Computed values

Sr2AtO6H (space group P1) by r²SCAN -> ΔEf -1.58 eV/atom
tetragonal MgHgZn2Se4 (space group I-42m) by r2SCAN+rVV10 shifted to the HSE06 gap -> real part of the refractive index at 589 nm with the electric field perpendicular to c 2.82, n (E ∥ c, λ = 589 nm) 2.84
rhombohedral Ca2IrGa3 (space group R-3m) by r²SCAN -> Ir 5d orbital occupancy per atom 8.3, Ir 5d-band center vs. EF (occupied states) -2.53 eV, Ga 4s orbital occupancy per atom 1.2, Ga 4s-band center vs. EF (occupied states) -6.66 eV, Ga 4p orbital occupancy per atom 2.6, Ga 4p-band center vs. EF (occupied states) -3.04 eV
BaCa2Zn6 (space group P6/mmm) by r²SCAN -> mean Bader basin volume V_Bader of Ba 26.7 Å³, mean Bader basin volume V_Bader of Ca 15.6 Å³, mean Bader basin volume V_Bader of Zn 26.1 Å³